r²SCAN run on amorphous indium-zinc oxide (2:1 In:Zn), O atom (bonded to 2 In and 2 Zn; to 2 In and 1 Zn without the defect; 1.58 Å from the defect) at an O vacancy (charge +2; the missing O was bonded to 2 In and 1 Zn; nearest metals Zn at 1.5 Å, In at 2.1 Å, Zn at 2.7 Å, In at 2.9 Å and Zn at 3.1 Å) (remark: such values missed their lab check; a learned potential made the glass; the sign means little, as η is near 1) finished: electric quadrupole coupling constant C_Q of the O-17 nucleus = 3.92 MHz, quadrupole asymmetry parameter η = 0.98
LAK on r2SCAN geometries run on amorphous In2O3, O atom (bonded to 4 In; 3.85 Å from the defect) at an O vacancy holding one H (charge +1; as H on metal; the missing O was bonded to 4 In; nearest metals In at 2.3 Å, In at 2.4 Å, In at 2.5 Å, In at 2.5 Å and In at 3.0 Å) (remark: such values missed their lab check; a learned potential made the glass) finished: electric quadrupole coupling constant C_Q of the O-17 nucleus = -1.19 MHz
LAK on r2SCAN geometries run on amorphous In-Ga oxide (In:Ga = 1:2), O atom (bonded to 1 In and 2 Ga at 1.84 to 2.17 Å), defect-free, quenched sample 4 (remark: such values missed their lab check; a learned potential made the glass) finished: electric quadrupole coupling constant C_Q of the O-17 nucleus = 5.74 MHz
LAK on r2SCAN geometries run on amorphous In-Ga-Zn oxide (In:Ga:Zn = 1:4:1), O atom (bonded to 1 In and 2 Ga; 2.00 Å from the defect) at an O vacancy (charge +2; the missing O was bonded to 3 Ga; nearest metals Ga at 1.7 Å, Ga at 2.3 Å, Ga at 2.3 Å, Ga at 3.4 Å and Ga at 3.6 Å) (remark: such values missed their lab check; a learned potential made the glass) finished: electric quadrupole coupling constant C_Q of the O-17 nucleus = 6.05 MHz
r²SCAN run on Ga2O3 in the amorphous phase, O atom (bonded to 3 Ga; 3.41 Å from the defect) at interstitial H (charge +1; as a hydroxyl; nearest metals Ga at 2.3 Å, Ga at 2.4 Å, Ga at 2.4 Å, Ga at 2.5 Å and Ga at 2.9 Å) (remark: such values missed their lab check; a learned potential made the glass) finished: electric quadrupole coupling constant C_Q of the O-17 nucleus = 5.94 MHz, quadrupole asymmetry parameter η = 0.56
r²SCAN run on non-crystalline In–Ga–Zn oxide with [In]:[Ga]:[Zn] = 1:2:1, O atom (bonded to 1 In and 2 Ga; 2.96 Å from the defect) at interstitial H (charge -1; as a hydroxyl; nearest metals In at 2.6 Å, In at 2.6 Å, Ga at 2.7 Å, Ga at 2.8 Å and Ga at 3.0 Å) (remark: such values missed their lab check; a learned potential made the glass; metals trap two of the electrons, and in HSE06 such forms are almost never as stable as charge +1; includes a lasting rearrangement of the glass) finished: electric quadrupole coupling constant C_Q of the O-17 nucleus = 4.32 MHz, quadrupole asymmetry parameter η = 0.59
r2SCAN with semicore states run on amorphous gallium-zinc oxide (1:2 Ga:Zn), O atom (bonded to 1 Ga and 2 Zn at 1.83 to 1.95 Å), no defects, quench #6 (remark: such values missed their lab check; a learned potential made the glass; the sign means little, as η is near 1) finished: electric quadrupole coupling constant C_Q of the O-17 nucleus = 4.37 MHz
LAK on r2SCAN geometries run on amorphous In-Ga-Zn oxide (In:Ga:Zn = 3:2:1), O atom (bonded to 2 In, 1 Ga and 1 Zn at 1.95 to 2.28 Å), defect-free, quenched sample 3 (remark: such values missed their lab check; a learned potential made the glass) finished: electric quadrupole coupling constant C_Q of the O-17 nucleus = 1.31 MHz